Calculated properties

According to PET-OMAD-S (machine-learned potential), In substituting for Zn (6-fold site) in Nb6Zn7 in R-3m (1 in 28) has a substitution energy of 0.4 eV.
At the PBEsol level, Ag7Cu2 (100) in C2/m (13.0 Å thin film) shows an average DOS within approximately ±0.2 eV of the Fermi level of 0.292 states/eV per atom.
At the r²SCAN level, NbRh2Zn in I4/mmm shows an atomic volume of 15 A^3/atom.
According to r²SCAN, a neutral K vacancy (9-fold site) in K6CdTe4 in P63mc (44-atom cell) (remark: doubtful: the moment doesn't fit the electron count, so bands are partly filled on this k-mesh) has a total spin magnetic moment of the cell of 0.506 μ_B and a highest spin magnetic moment among all atomic sites of 0.049 μ_B.